Within r²SCAN+U, monoclinic Mg$_5$VO$_6$ in C2/m, No. 12 is found to have a 1D u$_{rms}$(Mg) at 0 K of 0.047 Å, a 1D u$_{rms}$(V) at 0 K of 0.036 Å and a 1D u$_{rms}$(O) at 0 K of 0.051 Å.
Within r²SCAN, rhombohedral lithium orthotellurate in R$\bar{3}$, No. 148 is found to have a 1D u$_{rms}$(Li) at 0 K of 0.085 Å, a 1D u$_{rms}$(Te) at 0 K of 0.029 Å and a 1D u$_{rms}$(O) at 0 K of 0.056 Å.